ZnCd2Se2S (space group #36); r2SCAN+rVV10; u_rms(Se) along a at 298 K 0.111 Å; rms vibrational amplitude of Se in the b direction at 298 K 0.118 Å; √⟨u_c²⟩ of Se at 298 K 0.124 Å; u_rms(S) along a at 298 K 0.117 Å; rms vibrational amplitude of S in the b direction at 298 K 0.108 Å; √⟨u_c²⟩ of S at 298 K 0.107 Å
In3CuP2S2 (space group #115); r2SCAN meta-GGA; √⟨u_c²⟩ of Cu at 298 K 0.144 Å; r.m.s. amplitude of thermal vibration of Cu transverse to the c-axis at T = 298 K 0.134 Å; √⟨u_c²⟩ of In at 298 K 0.102 Å; r.m.s. amplitude of thermal vibration of In transverse to the c-axis at T = 298 K 0.100 Å; √⟨u_c²⟩ of P at 298 K 0.095 Å; r.m.s. amplitude of thermal vibration of P transverse to the c-axis at T = 298 K 0.095 Å
Sb4Se3 (space group R-3m); r2SCAN+rVV10; √⟨u_c²⟩ of Sb at 298 K 0.167 Å; r.m.s. amplitude of thermal vibration of Sb transverse to the c-axis at T = 298 K 0.114 Å; √⟨u_c²⟩ of Se at 298 K 0.133 Å; r.m.s. amplitude of thermal vibration of Se transverse to the c-axis at T = 298 K 0.103 Å
InMnLa3S7 (space group #173); r2SCAN meta-GGA; √⟨u_c²⟩ of S at 298 K 0.102 Å; r.m.s. amplitude of thermal vibration of S transverse to the c-axis at T = 298 K 0.098 Å
Ni3Zn2O8 (space group #12); r2SCAN+U; u_rms(Zn) along a at 298 K 0.075 Å; rms vibrational amplitude of Zn in the b direction at 298 K 0.073 Å; √⟨u_c²⟩ of Zn at 298 K 0.079 Å; u_rms(Ni) along a at 298 K 0.061 Å; rms vibrational amplitude of Ni in the b direction at 298 K 0.056 Å; √⟨u_c²⟩ of Ni at 298 K 0.053 Å
SrGeB2O6 (space group #148); r2SCAN meta-GGA; √⟨u_c²⟩ of Sr at 298 K 0.076 Å; r.m.s. amplitude of thermal vibration of Sr transverse to the c-axis at T = 298 K 0.088 Å; √⟨u_c²⟩ of Ge at 298 K 0.072 Å; r.m.s. amplitude of thermal vibration of Ge transverse to the c-axis at T = 298 K 0.056 Å; √⟨u_c²⟩ of B at 298 K 0.079 Å; r.m.s. amplitude of thermal vibration of B transverse to the c-axis at T = 298 K 0.065 Å
In2La2BaO7 (space group #136); r2SCAN meta-GGA; √⟨u_c²⟩ of O at 298 K 0.101 Å; r.m.s. amplitude of thermal vibration of O transverse to the c-axis at T = 298 K 0.099 Å
SrCaF4 (space group R-3m); r2SCAN meta-GGA; √⟨u_c²⟩ of Sr at 298 K 0.083 Å; r.m.s. amplitude of thermal vibration of Sr transverse to the c-axis at T = 298 K 0.079 Å; √⟨u_c²⟩ of Ca at 298 K 0.080 Å; r.m.s. amplitude of thermal vibration of Ca transverse to the c-axis at T = 298 K 0.089 Å; √⟨u_c²⟩ of F at 298 K 0.098 Å; r.m.s. amplitude of thermal vibration of F transverse to the c-axis at T = 298 K 0.101 Å
CaPdC2O6 (space group #148); r2SCAN meta-GGA; √⟨u_c²⟩ of Ca at 298 K 0.088 Å; r.m.s. amplitude of thermal vibration of Ca transverse to the c-axis at T = 298 K 0.089 Å; √⟨u_c²⟩ of Pd at 298 K 0.086 Å; r.m.s. amplitude of thermal vibration of Pd transverse to the c-axis at T = 298 K 0.075 Å; √⟨u_c²⟩ of C at 298 K 0.092 Å; r.m.s. amplitude of thermal vibration of C transverse to the c-axis at T = 298 K 0.082 Å
orthorhombic Cu2BaS2; r2SCAN meta-GGA; u_rms(S) along a at 298 K 0.095 Å; rms vibrational amplitude of S in the b direction at 298 K 0.087 Å; √⟨u_c²⟩ of S at 298 K 0.085 Å
Be3(PO4)2·2H2O (space group C2/c); r2SCAN meta-GGA; u_rms(Be) along a at 298 K 0.089 Å; rms vibrational amplitude of Be in the b direction at 298 K 0.087 Å; √⟨u_c²⟩ of Be at 298 K 0.087 Å; u_rms(H) along a at 298 K 0.187 Å; rms vibrational amplitude of H in the b direction at 298 K 0.187 Å; √⟨u_c²⟩ of H at 298 K 0.204 Å
ordered BaSe0.5S0.5 (space group #166); r2SCAN+rVV10; √⟨u_c²⟩ of Ba at 298 K 0.101 Å; r.m.s. amplitude of thermal vibration of Ba transverse to the c-axis at T = 298 K 0.101 Å; √⟨u_c²⟩ of Se at 298 K 0.104 Å; r.m.s. amplitude of thermal vibration of Se transverse to the c-axis at T = 298 K 0.105 Å; √⟨u_c²⟩ of S at 298 K 0.107 Å; r.m.s. amplitude of thermal vibration of S transverse to the c-axis at T = 298 K 0.107 Å
C3H4CuN3S (space group #14); r2SCAN+rVV10; u_rms(S) along a at 298 K 0.127 Å; rms vibrational amplitude of S in the b direction at 298 K 0.118 Å; √⟨u_c²⟩ of S at 298 K 0.102 Å
Sr3P6O6N8 (space group P-3); r2SCAN meta-GGA; √⟨u_c²⟩ of Sr at 298 K 0.094 Å; r.m.s. amplitude of thermal vibration of Sr transverse to the c-axis at T = 298 K 0.101 Å; √⟨u_c²⟩ of P at 298 K 0.066 Å; r.m.s. amplitude of thermal vibration of P transverse to the c-axis at T = 298 K 0.061 Å; √⟨u_c²⟩ of O at 298 K 0.075 Å; r.m.s. amplitude of thermal vibration of O transverse to the c-axis at T = 298 K 0.091 Å
barium yttrium oxide (space group #63); r2SCAN meta-GGA; u_rms(O) along a at 298 K 0.081 Å; rms vibrational amplitude of O in the b direction at 298 K 0.088 Å; √⟨u_c²⟩ of O at 298 K 0.083 Å
Ag4CsCl7 (space group #71); r2SCAN+rVV10; u_rms(Cs) along a at 298 K 0.167 Å; rms vibrational amplitude of Cs in the b direction at 298 K 0.189 Å; √⟨u_c²⟩ of Cs at 298 K 0.172 Å; u_rms(Ag) along a at 298 K 0.142 Å; rms vibrational amplitude of Ag in the b direction at 298 K 0.156 Å; √⟨u_c²⟩ of Ag at 298 K 0.134 Å